Q: What does HSEsol give for Ag2Hf2ScY (P-1)?
A: The atomic volume is 22 Å^3/atom.

Q: What does r²SCAN+D3(BJ) give for VYOSe2 (C2/m) (at 10 GPa)?
A: The atomic volume is 16 Å^3/atom.

Task: estimate the vdW-DF-C09 result for AuCu4Hf (F-43m).
Answer: atomic volume 13 Å^3/atom

Task: estimate the PET-OMat-S (machine-learned potential) result for K2InBiI5Br (P1).
Answer: atomic volume 48 Å^3/atom

Q: What does HISS give for Be2SnGeSb2As2 (C2)?
A: The atomic volume is 23 Å^3/atom.

Task: estimate the MS0 result for Pt3Rh (Pm-3m).
Answer: atomic volume 14 Å^3/atom

Q: What does MACE-MPA-0 (machine-learned potential) give for Ba3BeN2O (P4/mmm)?
A: The atomic volume is 21 Å^3/atom.

Q: What does r²SCAN+rVV10 give for V2ZrS5Se (Cm)?
A: The atomic volume is 20 Å^3/atom.

Q: What does r²SCAN+D3(BJ)-ATM give for Ti4S5Te3 (P3m1)?
A: The atomic volume is 23 Å^3/atom.

Task: estimate the LDA result for HgGeS (P3m1) (remark: doubtful: it relaxed to a cell whose proportions differ from the given one's by over 8%).
Answer: atomic volume 22 Å^3/atom

Task: estimate the SCAN+rVV10 result for Bi3SbSe6 (Pm).
Answer: atomic volume 29 Å^3/atom

Task: estimate the HSEsol result for HfNi2Si2 (I4/mmm) (at 15 GPa).
Answer: atomic volume 12 Å^3/atom

Q: What does N12 give for Na6OTe2 (Fm-3m)?
A: The atomic volume is 25 Å^3/atom.

Q: What does LDA give for PdCoV6 (Pm-3)?
A: The atomic volume is 12 Å^3/atom.

Q: What does PET-OMAD-S (machine-learned potential) give for PtRhMo2 (Pmmm)?
A: The atomic volume is 15 Å^3/atom.

Q: What does MS1 give for ZrBaSe2 (P63/mmc)?
A: The atomic volume is 26 Å^3/atom.

Q: What does PBEsol give for Mo2TaHf (Fm-3m)?
A: The atomic volume is 17 Å^3/atom.

Q: What does LDA+U give for CuGa2AsSe2 (I-4m2)?
A: The atomic volume is 21 Å^3/atom.

Q: What does LDA+U give for ordered Zn0.2Cd0.8S0.4Te0.6 (R3m)?
A: The atomic volume is 28 Å^3/atom.

Q: What does PBEsol0+SOC give for AlScCu2S3Se (P1)?
A: The atomic volume is 20 Å^3/atom.

Task: estimate the r²SCAN result for ordered Mg0.25Cd0.5Zn0.25S (Pm).
Answer: atomic volume 23 Å^3/atom

Task: estimate the HISS result for Sn2Ag (Fm-3m).
Answer: atomic volume 25 Å^3/atom

Q: What does r²SCAN give for SnSi5 (P3m1) (+1.5% biaxial strain in the (0001) plane)?
A: The atomic volume is 23 Å^3/atom.

Q: What does LDA give for NiAs-type ScTe (P63/mmc)?
A: The atomic volume is 24 Å^3/atom.